{"formula": "La4Pt2Cu3Ag3", "sg": "Fmm2", "xc": "GGA-PBEsol", "remark": "doubtful: the cell and its end members may not have kept one structure", "La2PtCu3–La2PtAg3 mixing energy (Pmm2 endmembers as reference) [meV/atom]": 16.97}